SrZnS2O8 [P-3]
functional: DFT-r2SCAN
effective mass of electrons: 0.52 m0

Ti3TaNb2GeSi2 [Amm2]
functional: DFT-r2SCAN
N(E) within ~0.4 eV of EF: 0.739 states/eV per atom

Ba2OsP2 [I4/mmm], under 1 GPa
functional: TM
magnetic moment per atom: 0.0 μ_B/atom

Cd4OS3 [Pmn21], -3% uniaxial strain along [100]
functional: SevenNet-l3i5 (machine-learned potential)
strain energy per atom: 3.096 meV/atom
uniaxial tensile stress (negative in compression): -1.397 GPa

Ga2AlN2Sb [P3m1]
functional: DFT-PBEsol
calculated band gap Eg: 0.0 eV

HfTaS2Se2 [C2/m]
functional: DFT (LDA)
N(E) within ~0.2 eV of EF: 0.371 states/eV per atom

PdAuSn6 [R-3]
functional: DFT-PBEsol
N(E) within ~0.2 eV of EF: 0.429 states/eV per atom

TaCoNi2 [P4/mmm]
functional: DFT-r2SCAN
V/N: 12 Å^3/atom

ordered AlTa0.5Nb0.5O4 [Cm], biaxially strained by -3% in the (100) plane
functional: DFT-r2SCAN
remark: doubtful
direction-averaged hole mass mh (harmonic mean): 3.332 m0

PdCo7Ge4 [P-3m1]
functional: DFT-PBEsol
N(E) within ~0.4 eV of EF: 1.113 states/eV per atom

Si2S3Se [P-1], P-1 order with 50% unlike pairs
functional: r2SCAN+D4
remark: doubtful: it includes the strain energy of another functional's geometry
ΔHf: -0.7 eV atom⁻¹

BaLaTe2F [P4/nmm]
functional: DFT-HSE06
V/N: 33 Å^3/atom

CsSnBiBr6 [P312]
functional: DFT-PBEsol
remark: doubtful
direction-averaged hole mass mh (harmonic mean): 8.280 m0

Co4Pd4Pt5 [I4/m]
functional: DFT-r2SCAN
N(E) within ~0.4 eV of EF: 0.790 states/eV per atom
spin polarization P close to the Fermi level: -50.24 %
maximum local spin moment: 2.290 μB

Cu2HgSiS3Se [Cm]
functional: MACE-MPA-0 (machine-learned potential)
remark: without LO-TO splitting
highest Γ-point phonon frequency: 447 cm^-1

AlAsSe [P2_1/m]
functional: TM
direction-averaged hole mass mh (harmonic mean): 0.825 m0

zinc sulphide (ZnS) [P6_3mc], uniaxial strain ∥ [1-100]: +0.75%
functional: DFT-PBEsol
calculated band gap Eg: 2.1 eV
experiment: unstrained ZnS (sphalerite, F-43m): band gap 3.6 eV (at Γ)

silver indium telluride (AgInTe2) [Pna2_1]
functional: DFT-PBEsol
median optical transition energy E_med: 3.179 eV

Ti3Ir [P4/mmm]
functional: DFT-PBEsol
remark: without LO-TO splitting
highest Γ-point phonon frequency: 267 cm^-1

TiMnIrRu [P4/nmm]
functional: DFT-r2SCAN
V/N: 14 Å^3/atom

B5PAs3Sb [R3m], biaxially strained by +1% in the (0001) plane
functional: DFT-r2SCAN
out-of-plane strain normal to (0001): -0.219 %

C5H12Cl2N2Pd [P2_12_12_1]
functional: rVV10
remark: doubtful: the cell isn't fully relaxed
direction-averaged hole mass mh (harmonic mean): 4.646 m0

kyanite (Al2SiO5), biaxially strained by -3.6% in the (100) plane
functional: DFT-PBEsol
direction-averaged hole mass mh (harmonic mean): 2.019 m0
average in-plane stress (σxx + σyy)/2 (tensile > 0): -16.14 GPa

Zr3Ru2Pt [P4/mmm], biaxially strained by +1% in the (001) plane
functional: DFT-PBEsol
N(E) within ~0.2 eV of EF: 0.703 states/eV per atom
average in-plane stress (σxx + σyy)/2 (tensile > 0): 1.852 GPa

KUCuS3 [Cmcm]
functional: BEEF-vdW
magnetic moment per atom: 0.3 μ_B/atom

Y3Sc2Al2N7 [I4/mmm]
functional: DFT-PBEsol
remark: doubtful: the gap is so narrow that the bands may be crossed or inverted
calculated smallest valence-to-conduction band gap at the same k-point: 0.043 eV

Mg2HfAu2Ga2 [R-3m]
functional: DFT-r2SCAN
ΔHf: -0.5 eV atom⁻¹

C8H7NO2 [P21]
functional: r2SCAN+D3(BJ)
remark: without LO-TO splitting
highest Γ-point phonon frequency: 3381 cm^-1

Cu6ZnO8 [Fm-3m], -1.5% uniaxial strain along [111], other dimensions held
functional: DFT-r2SCAN
avg. NN distance rNN: 1.891 Å
shortest Cu–neighbor distance in the first coordination shell: 1.869 Å
longest Cu–neighbour distance in the first coordination sphere: 1.883 Å

MgHg2Be2Te5 [R3m], under 4 GPa
functional: DFT-r2SCAN
ΔV/V0: -7.380 %

V2Fe3Pt3 [Pmmm]
functional: MACE-MPA-0 (machine-learned potential)
remark: without LO-TO splitting
highest Γ-point phonon frequency: 221 cm^-1

MgScZr [I4mm]
functional: MACE-MPA-0 (machine-learned potential)
elastic modulus C44: 57.76 GPa
Poisson's ratio (Voigt–Reuss–Hill average): 0.256
longitudinal sound velocity vl (polycrystalline): 5.249 km s⁻¹
aggregate shear-wave velocity VS: 3.005 km s⁻¹
Debye temperature from elastic wave velocities: 349.0 K